DFT results

gaseous SiCl3(OiPr)⁻ (doublet, anion of: trichloro(isopropoxy)silane) was studied in ωB97X-D3(BJ), where its minimum Si–Cl distance between central atom and ligand equals 2.136 Å, its largest Si–Cl separation between centre and ligand equals 2.299 Å, its Si–O distance equals 1.657 Å, its smallest Cl–Si–Cl valence angle equals 97 °, its widest Cl–Si–Cl angle equals 157 ° and its smallest chlorine–silicon–oxygen angle equals 95 °.
gaseous [SiCl2]2 was studied in PBE0-D3(BJ), where its closest Si-Cl separation between the central atom and its ligands equals 2.042 Å, its d_max(Si-Cl), center to ligand equals 2.071 Å, its intrinsic atomic orbital (IAO) charge of the central Si atom equals 0.34 e, its Bader charge of the central Si atom equals 1.06 e and its central atom–central atom distance equals 2.413 Å.
Within ωB97X-D3(BJ), gaseous SiCl3(SH)⁺ (doublet, cation of: trichloro(sulfanyl)silane) is found to have a minimum Si–Cl distance between central atom and ligand of 1.977 Å, a largest Si–Cl separation between centre and ligand of 1.985 Å, a Si–S distance of 2.268 Å, a Cl-Si-Cl bond angle of 116 °, a smallest chlorine–silicon–sulfur angle of 101 ° and a maximum bond angle θ(Cl-Si-S) of 104 °.
gaseous SiCl2(OMe2) (name: dichloro(dimethyl ether)silicon) was studied in ωB97X-D3(BJ), where its minimum Si–Cl distance between central atom and ligand equals 2.117 Å, its largest Si–Cl separation between centre and ligand equals 2.134 Å, its Si–O distance equals 2.014 Å, its Cl-Si-Cl bond angle equals 100 °, its smallest chlorine–silicon–oxygen angle equals 91 ° and its maximum bond angle θ(Cl-Si-O) equals 93 °.
gaseous SiCl3(NC4H8) (NC4H8: pyrrolidino) was studied in PBE0-D3(BJ), where its closest Si-Cl separation between the central atom and its ligands equals 2.035 Å, its d_max(Si-Cl), center to ligand equals 2.048 Å, its r(Si-N) between the central atom and the ligand equals 1.680 Å, its intrinsic atomic orbital (IAO) charge of the central Si atom equals 1.24 e and its Bader charge of the central Si atom equals 3.01 e.
gaseous SiCl2(NEt2)⁻ (singlet, anion of: dichloro(diethylamido)silicon) was studied in ωB97X-D3(BJ), where its minimum Si–Cl distance between central atom and ligand equals 2.222 Å, its largest Si–Cl separation between centre and ligand equals 2.251 Å, its Si–N distance equals 1.764 Å, its Cl-Si-Cl bond angle equals 94 °, its smallest chlorine–silicon–nitrogen angle equals 98 ° and its maximum bond angle θ(Cl-Si-N) equals 99 °.
Within PBE0-D3(BJ), gaseous SiCl3(dmp) (dmp: 3-dimethylaminopropyl) is found to have a closest Si-Cl separation between the central atom and its ligands of 2.043 Å, a d_max(Si-Cl), center to ligand of 2.065 Å, a r(Si-C) between the central atom and the ligand of 1.860 Å, a r(Si-N) between the central atom and the ligand of 3.064 Å, an intrinsic atomic orbital (IAO) charge of the central Si atom of 1.14 e and a Bader charge of the central Si atom of 2.89 e.
gaseous SiCl2(NHMe2)⁻ (doublet, in loosely held pieces, anion of: dichloro(dimethylamine)silicon) was studied in ωB97X-D3(BJ), where its closest Si-Cl distance equals 2.170 Å and its Si–N distance equals 1.953 Å.
gaseous SiCl3(NH3)⁻ (singlet, in loosely held pieces, anion of: amminetrichlorosilicon) was studied in ωB97X-D3(BJ), where its closest Si-Cl distance equals 2.191 Å and its Si–N distance equals 4.224 Å.
Within PBE0-D3(BJ), gaseous cyclo[CH(SiCl3)CHCHCHCH] is found to have a nearest-neighbor Si-Cl distance of 2.030 Å, a longest Si-Cl bond length of 2.04 Å, a Si-C bond length of 1.87 Å, a nearest-neighbor C-H distance of 1.080 Å, a longest C-H bond length of 1.09 Å and a minimum C–C bond length of 1.350 Å.
Within ωB97X-D3(BJ), gaseous SiCl2(NH3)⁻ (doublet, in loosely held pieces, anion of: amminedichlorosilicon) is found to have a closest Si-Cl distance of 2.212 Å and a Si–N distance of 3.762 Å.
Within ωB97X-D3(BJ), gaseous SiCl2(OSiMe3)⁻ (singlet, anion of: dichloro(trimethylsiloxo)silicon) is found to have a minimum Si–Cl distance between central atom and ligand of 2.235 Å, a largest Si–Cl separation between centre and ligand of 2.251 Å, a central atom–ligand distance d(Si–O) of 1.683 Å, a Cl-Si-Cl angle (at the central atom) of 96 degrees and a Cl-Si-O angle (at the central atom) of 98 degrees.
gaseous SiCl3(OSiH3)⁺ (doublet, cation of: trichloro(siloxy)silane) was studied in ωB97X-D3(BJ), where its minimum Si–Cl distance between central atom and ligand equals 1.975 Å, its largest Si–Cl separation between centre and ligand equals 2.168 Å, its central atom–ligand distance d(Si–O) equals 1.622 Å, its smallest Cl-Si-Cl angle (at the central atom) equals 107 degrees, its largest Cl-Si-Cl angle (at the central atom) equals 115 degrees and its smallest Cl-Si-O angle (at the central atom) equals 99 degrees.
gaseous SiCl3(NCO)⁻ (doublet, anion of: trichloro(isocyanato)silane) was studied in ωB97X-D3(BJ), where its minimum Si–Cl distance between central atom and ligand equals 2.106 Å, its largest Si–Cl separation between centre and ligand equals 2.246 Å, its Si–N distance equals 1.754 Å, its smallest Cl–Si–Cl valence angle equals 98 °, its widest Cl–Si–Cl angle equals 158 ° and its smallest chlorine–silicon–nitrogen angle equals 95 °.
gaseous SiCl4(NH2Me) was studied in PBE0-D3(BJ), where its closest Si-Cl separation between the central atom and its ligands equals 2.087 Å, its d_max(Si-Cl), center to ligand equals 2.103 Å, its r(Si-N) between the central atom and the ligand equals 2.067 Å, its intrinsic atomic orbital (IAO) charge of the central Si atom equals 1.12 e and its Bader charge of the central Si atom equals 2.95 e.
Within PBE0-D3(BJ), gaseous SiCl3(hfac) (hfac: hexafluoroacetylacetonato) is found to have a closest Si-Cl separation between the central atom and its ligands of 2.006 Å, a d_max(Si-Cl), center to ligand of 2.021 Å, a closest Si-O separation between the central atom and its ligands of 1.643 Å, a d_max(Si-O), center to ligand of 3.121 Å, an intrinsic atomic orbital (IAO) charge of the central Si atom of 1.31 e and a Bader charge of the central Si atom of 3.06 e.